1. c-In2O3, Se replacing O (SeO), charge +1, spin 1/2, about C1 symmetry, nucleus: O with 4 In at 2.13 to 2.27 Å, 3.19 Å from the atom with the most spin: PBEsol on HSE06 geometries (remark: this charge is never the stable one) isotropic ¹⁷O hyperfine constant A_iso -21.8 MHz, axial component of the ¹⁷O hyperfine tensor, (A∥ − A_iso)/2 -9.90 MHz, ¹⁷O NQCC -2.11 MHz, Voronoi spin population of the atom 0.065 electrons
2. solvated intermediate in oxidation of the Cd-Se bond of cluster Cd(OH)(H2O)2-SeH (CdSe model) by H2O2 in aqueous solution, 3 further explicit waters, etchant at 1 mol/L, multistep oxidation; at this point: with the bond whole and a new group other than water on the metal: B3LYP-D4/C-PCM distance between the central Cd and the leaving Se 2.576 Å
3. amorphous 1:4:1 indium-gallium-zinc oxide, Ga atom (bonded to 4 O; to 5 O without the defect; 2.30 Å from the defect) at an O vacancy with one H 3.1 Å away (charge -1; as H on metal; the missing O was bonded to 3 Ga; the metals nearest to the vacant site are Ga at 1.6 Å, Ga at 2.3 Å, Ga at 2.6 Å, Ga at 3.0 Å and Zn at 3.2 Å): HSE06 on r2SCAN geometries (remark: such values missed their lab check; a learned potential made the glass; it may ionize in a larger cell; metals trap two of the electrons, and in HSE06 such forms are almost never as stable as charge +1; includes a lasting rearrangement of the glass) ⁷¹Ga quadrupole coupling constant (C_Q) -12.3 MHz
4. amorphous In-Zn-O with In:Zn = 1:5, Zn atom (bonded to 4 O; 3.92 Å from the defect) at interstitial H (charge -1; as H on metal; nearest metals In at 1.8 Å, Zn at 2.7 Å, In at 2.8 Å, Zn at 2.9 Å and Zn at 2.9 Å): HSE06 on r2SCAN geometries (remark: such values missed their lab check; a learned potential made the glass; usually not the lowest form at this charge; includes a lasting rearrangement of the glass) ⁶⁷Zn quadrupolar coupling constant C_Q -20.9 MHz
5. reaction cyclo[CH(Si)CHCHCHCH]* → (Cp)* + Si* on Co/Si-terminated CoSi2(110): harmonic transition-state theory on r2SCAN+rVV10//rev-vdW-DF2 (remark: the same calculation in rev-vdW-DF2 missed its lab check on barriers) log10 of the forward rate constant in s⁻¹ at 200 °C 4.1, log10 of the forward rate constant in s⁻¹ at 300 °C 5.6, log10 of the forward rate constant in s⁻¹ at 400 °C 6.7, log10 of the reverse rate constant in s⁻¹ at 300 °C, per site at unit coverages 6.7
6. tetragonal SrTiO3 in I4/mcm, Ir replacing Ti (IrTi), charge +2, spin 3/2, about C1 symmetry, nucleus: Ir with 6 O at 1.89 to 1.92 Å, part of the defect and with the most spin: DD-PBE0 on HSE06 geometries (remark: transition-metal guests' couplings missed their lab check; some of the distortion may be the host's own; the orbital term is left out, and may be large; the isotropic part lacks core polarization) anisotropic ¹⁹³Ir hyperfine constant b (A∥ = a + 2b) 0.05 MHz
7. otherwise H-covered Ge(001) with a (2×1) reconstruction, reaction SnCl4(g) → SnCl3* + Cl* (dissociative adsorption; SnCl3 goes to the Sn atom and Cl to the Ge atom) at neighbouring atoms of two dimers in one row (bare Ge and bare Sn), periodic surface cell, 2.56 nm²: r2SCAN+rVV10 (remark: this method missed its lab check on barriers; no saddle was found) activation barrier relative to the start of the reaction pathway 0.00 eV
8. MoCl4 adsorbed on Mo(321) precovered with 12.6 NH per nm², 1.11 nm² cell: rev-vdW-DF2 (remark: it may split as it lands) nearest-neighbour distance from adsorbate Mo to surface Mo 2.52 Å, smallest bond length between Cl of the adsorbate and Mo of the surface 2.54 Å, maximum Mo-Cl bond length within the adsorbate 2.57 Å
9. α-quartz SiO2 in P3_221, F–H defect pair (F_O–H_i), total magnetization (μB): 0 for q = +2, 1 for q = +1, metastable minimum for q = +1: HISS (remark: one charge is never the lowest (negative U); the pair isn't bound at some charges; such values missed their lab check) vertical excitation energy from the defect level to the CBM, initial charge state +1 6.50 eV, vertical emission energy for radiative capture of a hole by the defect in charge state +1 2.48 eV
10. baddeleyite-type HfO2, Lu–W defect pair (LuHf–WHf), charge -1, spin 1, about C1 symmetry, nucleus: W with 7 O at 1.99 to 2.19 Å, part of the defect and with the most spin: DD-PBE0 on HSE06 geometries (remark: transition-metal guests' couplings missed their lab check; much of the isotropic part may be the PAW potential's error; the PAW potential made test molecules' isotropic parts too large; the orbital term is left out, and may be large; the isotropic part lacks core polarization) isotropic component of the ¹⁸³W hyperfine interaction -197 MHz
11. the reaction Al(N(CH3)3)* → Al* + N(CH3)3* on Al-terminated Ni2Al3(10-11): r2SCAN+rVV10//rev-vdW-DF2 (remark: this method puts whole depositions too far uphill) reaction energy with each species adsorbed separately -0.04 eV
12. amorphous Al2O3 with 7.2 F per nm², etch step HBr(g) → Br (on 1 Al) + H (on 1 O), with the surface's O-Al and O-Al parted (HBr splitting its H-Br bond, starting over Al and O), 1.11 nm² cell: r2SCAN+rVV10 (remark: a surface atom is also pulled from its site; one patch of a glass that a learned potential made; the surface is metastable, as it has a lower form) zero-point energy difference, product minus isolated reactants 0.14 eV
13. the reactant complex of the gas-phase protolysis Sc(acac)3 + HI → Sc(acac)2I + Hacac, singlet; Hacac: acetylacetone (enol), acac: acetylacetonate: r2SCAN-D4//ωB97X-D3(BJ) (remark: not checked against measurements) H(298 K) − ΣH(free reactants, 298 K) -24.2 kJ/mol
14. InGaZnO4 in P2/m, N–Zn defect pair (NO–ZnGa), cations ordered, O site, first shell of 2 Ga + 2 Zn with mean distance 1.99 Å, m_tot = 2 μB at q = +2 and 1 μB at q = +1, metastable (not lowest-energy) state at q = +2: HISS (remark: one charge is never the lowest (negative U)) mass-weighted structural difference ΔQ = (Σ m_i ΔR_i²)^½ between charge states +2 and +1 4.51 amu^½ Å, largest atom displacement on changing charge state, +2/+1 0.36 Å
15. near-interface O vacancy holding 2 H atoms at SiO2 on (11-20)-oriented 4H-SiC, 0.6 angstroms inside the SiO2 (amorphous) from interface 1: HSE (remark: one site in one model; one charge is only metastable; the passivant doesn't stay bonded at the defect; a nearby site is lower; a lower state of another sort isn't counted; this method missed its lab check) (+4/+2) charge transition level above the VBM of 4H-SiC -1.33 eV
16. bare β-Ga2O3(010), C atom (in C2H5; bonded to 2 H and C, and to Ga of the surface) of reacted GaEt3 (split into C4H10Ga (on O) and C2H5 (on Ga)), coverage 0.73 per nm²: r2SCAN on r2SCAN+rVV10 geometries (remark: the surface is metastable, as it has a lower form; other products may be lower) C Bader charge (ground state) -0.39 e, net Bader charge of the core-ionized carbon atom, core-hole charge included -1.19 e, adsorbate's uptake of Bader electrons in response to core ionisation (overstates the charge transfer) 0.40